Computed values

[HSE (33% exact exchange) defect energies with mass action] crystal of CuGaSe2 with beryllium doping of 10^17.9 per cm³, thermally annealed at 400 °C following 900 °C growth at anion share 1 and copper share 1 under hydrogen at 10^−2 bar: log₁₀ of the concentration of compensating charges in cm⁻³ = 17.59, supersaturation in energy terms = -0.703 eV